With PET-OMAD-S (machine-learned potential), we obtain for hexagonal barium titanium selenide (uniaxial strain ε = +2% along [0001]) a volume per atom of 25.1 Å³ per atom. Calculations on Sc3Pt2Ga in Immm with r²SCAN yield a volume per atom of 18.8 Å³ per atom. Calculations on bismuth disulfide in C2/m (uniaxial strain ε = -0.8% along [001]) with rev-vdW-DF2 yield a volume per atom of 23.8 Å³ per atom. Calculations on Cu2AgPTe4 in Ama2 with r²SCAN yield a volume per atom of 26.9 Å³ per atom.